DFT results

According to PBEsol, ScZn₃AlO₆ in R3m, #160 ((112̄0) biaxial strain, ε = -2.25%) has a strain energy E_s of 9.699 meV atom⁻¹ and an avg. in-plane stress (+ = tension) of -5.689 GPa.
At the PET-OMat-S (machine-learned potential) level, TaNb3AsP3 in Cm (at 5 GPa) shows a mean atomic volume of 16.1 Å³/atom.
At the TPSSh level, MgCd3S2Se2 in R3m shows a calculated E_g of 0.88 eV.
According to optB88-vdW, SnTe₂ in P6₃mc, #186 (remark: doubtful: it relaxed to a cell whose proportions differ from the given one's by over 8%) has an electronic density of states near the Fermi level (within about 0.2 eV) of 0.616 states/eV per atom.
At the PBEsol level, Au₂AlInS₄ in P222₁, #17 shows a hole effective mass m_h* harmonically averaged over directions of 1.037 m_0.
At the PET-OMat-S (machine-learned potential) level, Al₃In₃Sb₄As₂ in P3m1, #156 shows an E_form of -0.16 eV atom⁻¹.
According to PBEsol, Ca₃CdNb₂O₉ in P3̄m1, #164 has a lowest ω_opt(Γ) (< 0 if imaginary) of -226.3 1/cm.
At the PBEsol level, Ba₃Fe₂PbO₉ in P3̄m1, #164 (remark: not the ground state) shows an E_form of -1.91 eV atom⁻¹.